When palladium diffusing interstitially in rhombohedral LaAlO₃ (space group R3̄c, rhombohedral) (path: the lowest for long-range travel, charge +2) is calculated with r2SCAN (remark: not checked against measurements), the Em is 3.46 eV.
When a free-standing 1.79 nm thick (100) film of TaC (space group Fm-3m) (8 atomic layers, 300 K, current along [011]) is calculated with PBEsol + non-self-consistent spin-orbit coupling on rescaled r2SCAN geometries (remark: not checked against measurements), the ballistic conductance per unit width G/W is 23.1 G₀/nm, the area-specific ballistic conductance G_bal/A is 1.01 ×10¹⁵ S/m², the bulk-normalized ballistic conductance per area is 0.932 and the bulk-normalized conductivity (CRTA, same τ as bulk) is 0.796.
We ran PBEsol on Li/Ta co-substituted wurtzite GaN with cation-site fractions of 4.17% Li and 4.17% Ta (stress-free, one quasi-random Ga44Li2Ta2N48 cell, uniform polarization reversal through the layered hexagonal structure) (remark: the same calculation in r2SCAN+rVV10 missed its lab check; real films switch at far lower fields) and found that its theoretical intrinsic coercivity from the steepest slope of the polarization-reversal path, forward is 32.0 MV/cm and its intrinsic coercive field for backward switching, from the steepest slope of the energy path is 29.9 MV/cm.
When the reaction Si-Si + HBr → Si-Br + H-Si of one molecule with one Si-Si bond in amorphous SiOₓ with x = 1.75 (modelled as Si40O70) (mean over 3 typical bonds) is calculated with r2SCAN on r2SCAN+rVV10 geometries (remark: barely checked against measurements; the glass is a bond-switching model; probably about 0.2 eV too low, to judge by coupled cluster on molecules; many such bonds gave no path), the transition state energy ETS (referenced to the free gas and pristine glass) is 2.36 eV and the Ea (from the molecule's lowest state next to the bond) is 1.46 eV.
When the wet-etch reaction in which aqueous OH⁻ breaks the Si-Si bond of silicon modeled as a SiH₂(SiH₃)-SiH₃ cluster (4 further explicit waters, etchant at 1 mol/L, associative path) is calculated with ωB97M-V/C-PCM//B3LYP-D4 (remark: this method missed its lab check), the free energy of the product complex with respect to the isolated reactants at 25 °C is -69.0 kJ mol⁻¹.
When AlCl₃* → AlCl₂* + Cl* on Al/Ni-terminated NiAl(110) with 3.2 preadsorbed CH₂CHCH₂ per nm² (0.94 nm² cell) is calculated with rev-vdW-DF2 (remark: this method missed its lab check on clean surfaces' barriers; the surface itself rearranges), the activation energy from the adsorbed reactant is 0.54 eV and the transition-state energy relative to that on the clean surface, both referenced to the gas phase is -0.01 eV.
When a wurtzite Al₀.₆₇Sc₀.₃₃N (0001) film on a Pt(111) bottom contact and under an Au(111) top contact, electrodes shorted (8 cation planes thick, ordered alloy with zigzag chains of the rarer cation, fcc Pt and fcc Au strained to fit the film, abrupt single-domain model) is calculated with TASK on r2SCAN+rVV10 geometries (remark: not checked against measurements), the Δ[(φn,top + φn,bottom)/2] between polarization states (up − down) is -0.71 eV.
We ran optB88-vdW//rev-vdW-DF2 on bond scission in CHCHCHCHC* to give CHCHC* and C₂H₂* on ZrSi₂(021) with Si termination (axis convention c < a < b) (remark: the same calculation in rev-vdW-DF2 missed its lab check) and found that its activation energy from the adsorbed reactant is 0.76 eV.
We ran r2SCAN on a Ga atom (bonded to 5 O; 2.84 Å from the defect) at an O vacancy holding one H (charge +1; as H on metal; the missing O was bonded to 1 In, 1 Ga and 1 Zn; nearest metals Ga at 2.1 Å, Zn at 2.1 Å, In at 2.7 Å, Ga at 2.7 Å and Zn at 3.1 Å) in amorphous In-Ga-Zn oxide (In:Ga:Zn = 1:4:1) (remark: such values missed their lab check; a learned potential made the glass; the sign means little, as η is near 1) and found that its ⁷¹Ga quadrupolar coupling constant C_Q is -9.8 MHz and its EFG asymmetry parameter η is 0.90.
When CHF3 adsorbed on bare GaAs(110) (coverage 0.74 per nm², intact) is calculated with ωB97M-V//r2SCAN+rVV10 (remark: the same calculation in r2SCAN+rVV10 missed its lab check), the adsorbate binding energy Eb (more negative = stronger binding) is -0.32 eV.
When h-BN-like ZnO with 8.33% Be substitution on the cation sublattice, layers constrained to be planar (clamped to the wurtzite phase's (0001) plane at +1% biaxial strain, one quasi-random Zn44Be4O48 cell) is calculated with HSE06 on r2SCAN+rVV10 geometries (remark: not checked against measurements), the valence band maximum relative to that of the wurtzite film, aligned at the anions is 0.16 eV and the ΔEc (conduction-band edge minus that of the wurtzite film, anion-referenced) is 0.37 eV.
We ran PBEsol ΔSCF on r2SCAN+rVV10 geometries on a surface Hf atom (bonded to 7 O and H; 2.0 Å below the adsorbate-free surface's top heavy atom) beside intact adsorbed SiH3(NEt2) on hydroxylated (1̄11) surface of monoclinic HfO₂ with 2.3 terminal and 2.3 bridging OH groups per nm² (coverage 0.76 per nm²) (remark: its lab check passed, but had no case like this; less sure for a transition metal in a compound) and found that its ΔEB(Hf 4f7/2) relative to the substrate line is 0.06 eV.
When P on Mg's site in Mg3CdTe4 (space group P-43m) (an ordered alloy) is calculated with DD-RSH-CAM (remark: spin-orbit coupling matters here, and is left out), the double donor level (2+/+) above Ev is 0.60 eV, the double donor level (2+/+) below Ec is 2.76 eV, the donor level (+/0) above Ev is 1.83 eV, the donor ionization energy (+/0) is 1.53 eV, the acceptor ionization energy (0/−) is 2.28 eV and the acceptor level (0/−) below Ec is 1.08 eV.
We ran harmonic transition-state theory on RPBE//rev-vdW-DF2 on the reaction Ru(C2H5)Cp(CO)2* + H* → RuCp(CO)2* + C2H6* on Ru(10-15) precovered with 11.8 H per nm² (1.69 nm² cell) (remark: may be too fast, as any rise to the separated fragments isn't counted) and found that its 200 °C forward rate constant per site at unit coverages, log10(k/s⁻¹) is 9.9, its 300 °C forward rate constant per site at unit coverages, log10(k/s⁻¹) is 10.5 and its 400 °C forward rate constant per site at unit coverages, log10(k/s⁻¹) is 10.9.
We ran HISS on O interstitial near the Si(001) interface with Al₂O₃ (1.9 Å into the Si from interface 2, the lower (001) face of Si against Al2O3, bonded to 2 Si at charge 0, bonded to 2 Si at charge -2, Fermi level at the VBM of Si, against O2 molecules) (remark: one site in one model; not checked against measurements) and found that its formation energy for a defect charge of 0 is -3.39 eV.
When the band of the umbrella of CH3 bonded to N (mixed with the antisymmetric deformation of CH3 bonded to N; 6 modes per cell) at the reacting site after the step O-H* + Hf(NMe2)4 → O-Hf(NMe2)3* + HNMe2 on OH/4H-SiC(0001) (1 ML, Si on-top sites) (1.0 nm² cell) is calculated with rev-vdW-DF2 (remark: an idealized termination; the product may have lower forms), the intensity-weighted mean harmonic frequency is 1402 cm⁻¹.
We ran DD-PBE0 on HSE06 geometries on interstitial Cr in zinc-blende SiGe (space group F-43m) (an ordered alloy, charge +1, spin 5/2, about Td symmetry, nucleus: Si with 4 Ge at 2.40 Å, 4.62 Å from the atom with the most spin, mean of 12 alike) (remark: the isotropic part lacks core polarization) and found that its isotropic HFCC of ²⁹Si is -3.05 MHz and its axial spin-dipolar term b of the ²⁹Si A-tensor (A∥ = a_iso + 2b) is -0.20 MHz.
We ran r2SCAN on Ni migration by the interstitial mechanism in TiSi2 (space group Cmcm) (axes a < c < b) and found that its m_Ni at the TS is 0 μB, its defect relaxation volume in the saddle-point configuration is 17.9 Å³, its shortest Ni-Si interatomic distance at the saddle point is 2.11 angstrom and its shortest Ni-Ti interatomic distance at the saddle point is 2.48 angstrom.
We ran transition-state theory with Eckart tunneling on PBE0-D3(BJ)//ωB97X-D3(BJ) on the gas-phase ligand exchange SiCl3CH2CH3 + Zn(C2H5)2 → SiCl2(CH2CH3)2 + Zn(C2H5)Cl (remark: not checked against measurements) and found that its base-10 logarithm of the limiting high-pressure rate constant k∞ in cm³ molecule⁻¹ s⁻¹ at 100 °C is -29.0, its base-10 logarithm of the limiting high-pressure rate constant k∞ in cm³ molecule⁻¹ s⁻¹ at 200 °C is -26.4, its base-10 logarithm of the limiting high-pressure rate constant k∞ in cm³ molecule⁻¹ s⁻¹ at 300 °C is -24.6 and its base-10 logarithm of the limiting high-pressure rate constant k∞ in cm³ molecule⁻¹ s⁻¹ at 400 °C is -23.4.
When a surface Co atom (bonded to 9 Co, and to 2 Si of the adsorbate; 0.1 Å above the adsorbate-free surface's top heavy atom) beside intact adsorbed Si2H6 on adsorbate-free Co (0001) facet (coverage 1.19 per nm²) is calculated with r2SCAN ΔSCF on r2SCAN+rVV10 geometries (remark: its lab check passed, but had no case like this; partly dissociated, with a bond stretched by over 18%; its calibration, in a metal, may not carry over; at best metastable, as a reacted form is lower; about the mean of a spin-split line), the BE(Co 2p3/2) relative to the Fermi edge with single-line experimental calibration is 778.49 eV.
We ran r2SCAN+rVV10 on a loss peak (mostly the O-H stretch of weakly hydrogen-bonded OH bonded to Si; the higher in wavenumber of 2 such) in the infrared difference spectrum (after less before, reacting groups only, field normal to the surface, 20 cm-1 line width) of the step O-H* + Hf(OiPr)4 → O-Hf(OiPr)3* + iPrOH on α-cristobalite SiO₂(101) surface with 4.9 single silanol groups per nm² (1.6 nm² cell) (remark: such values missed their lab check in r2SCAN+rVV10; the product may have lower forms) and found that its ω_harm is 3773 cm⁻¹.
When a defect pair of a hydrogen interstitial defect and a hydrogen interstitial defect in cubic Y₂O₃ (space group Ia3̄, cubic) (charge +1, spin 1/2, about C1 symmetry, nucleus: Y with 6 O at 2.28 to 2.30 Å and 1 H at 2.44 Å, 2.44 Å from the atom with the most spin) is calculated with PBEsol on HSE06 geometries (remark: this charge is never the stable one), the Voronoi spin population of the atom is 0.001 electrons.
We ran r2SCAN+rVV10 on r2SCAN geometries on brittle cleavage parallel to the (100) crystallographic plane of IrSi (space group Pnma, orthorhombic) (MnP-type structure, axes b < a < c, with a stepped cut in a cell of 6.50 × 7.06 Å at 63°) (remark: not checked against measurements) and found that its relaxed work of separation W_sep for the lowest-energy structure found with r2SCAN (both surfaces combined) is 5.85 J/m^2.
We ran HSE06 ΔSCF on an Al atom (bonded to 5 O at 1.75 to 1.96 Å; bonded to the added O; 2.8 Å into the amorphous Al2SiO5 from the interface at the Ga face (0001) of GaN) at a Ga dangling bond (backed by three N) with added OH (charge 0; 0.2 Å into the amorphous Al2SiO5 from the interface at the Ga face (0001) of GaN) in a stack of Al₂SiO₅ on (0001) GaN (remark: atoms' shifts narrowly missed their lab check; one small model of the interface; the frozen core made Al's shifts 12% off in test molecules) and found that its Al 2p core-electron binding energy shift (ΔCEBE), zeroed at the interior average of the amorphous Al₂SiO₅ film without the defect is -0.81 eV.